First-principles data

Crystal  Space group  Case  Theory  Band gap by PBE0 with 32% exact exchange [eV]
K3SeS2  P-62m  share: 32  PBE0 with 32% exact exchange  3.14